At the r2SCAN level, CsRbSmYS4 (Pmma) shows an E_form of -2.13 eV/atom.